First-principles data

With HISS, we obtain for SrHfP₂(112̄0) (No. 160) (7.6 Å thick layer) a calculated electronic band gap of 1.08 eV.
With DFT-HSE06, we obtain for Nb₅V(010) (No. 12) (20.4 Å thick layer) (remark: doubtful: it includes the strain energy of another functional's geometry) a surface energy γ of 2.12 J m⁻².
Calculations on NbRu₄CuAl₄(010) (No. 38) (4.2 Å thick layer) with BEEF-vdW yield a calculated electronic band gap of 0.00 eV.
With DFT-r2SCAN, we obtain for In substituting for Sc in YScPd (P31m) (1 in 9) a ΔE_sub of -0.94 eV.